Simulation summary

rev-vdW-DF2 predicts that the band of the O-H stretch of OH bonded to Si (one mode per cell) at the reacting site before the step B-O-H* + HfCl4 → B-O-HfCl3* + HCl (earlier: BCl3 binds at O-H and loses Cl as HCl, then H2O replaces the grafted group's Cl with OH, releasing HCl (twice)) on alpha-cristobalite SiO2 (101) surface carrying 4.9 × 10¹⁴ single silanols/cm² (1.6 nm² surface cell) (remark: such values missed their lab check in r2SCAN+rVV10) has a wave number (harmonic) of 3630 cm-1.